Calculated properties

Compound	Symmetry	System	Theory	Remark	Result
AlAuS2	R-3m, #166	-	optB88-vdW	-	m_e* 0.33 m_e
CaLaZnIn	F-43m	(110) surface, 10.7 Å film	HISS	doubtful	density of states within about 0.2 eV of the Fermi energy 0.496 states/eV per atom
BC4KN4	I4_1/a, #88	neutral C monovacancy (V_C), 40-atom supercell	SOGGA11	-	total spin moment per cell 2 μ_B; largest atomic spin magnetic moment 1.271 μ_B
Ta2W4Mo	Cm	(010) surface, 11.2 Å film	DFT (PBEsol)	-	density of states within about 0.2 eV of the Fermi energy 0.668 states/eV per atom
Ir3RhSc6Sn2	I4mm, #107	-	DFT (r2SCAN)	-	heat of formation -0.96 eV/atom
Cl5NiRb2	I4mm, #107	(100) facet, 14.1 Å thick	PBEsol+DMFT	-	largest lasting magnetic moment of any d shell in the paramagnetic regime 1.039 μ_B; largest equal-time local magnetic moment of any d shell 1.389 μ_B
CoO2Pt delafossite	-	Au dopant on a Pt site (Au_Pt), 1/7 substitution	WC	doubtful: the average over energy may be far from the value at the Fermi level itself, and can even change the other way	density of states within about 0.4 eV of the Fermi energy 0.304 states/eV per atom
CHf2Mg	R-3m, #166	N dopant on a C site (N_C), 1/13 substitution	rev-vdW-DF2	doubtful: it includes the strain energy of another functional's geometry	energy of substitution -1.85 eV
Al2Ca3P4	C2/c, #15	Pb dopant on an Al site (Pb_Al), 1/8 substitution	DFT (PBEsol)	-	theoretical largest spacing between adjacent energy levels near the Fermi level 0.497 eV; theoretical highest occupied to lowest unoccupied eigenvalue gap 0.000 eV
Cd2S2Se3Zn3	Imm2, #44	Sb dopant on a Zn site (Sb_Zn) (next to 2 S and 2 Se), 1/9 substitution	DFT (PBEsol)	-	energy of substitution 2.89 eV
BiCa2MgSb	Cmc2_1, #36	(100) facet, 9.4 Å thick	N12-SX	-	theoretical E_g 0.76 eV
Al6CoRu5	Cmmm, #65	-	MS-PBEl	doubtful: it includes the strain energy of another functional's geometry	heat of formation -0.70 eV/atom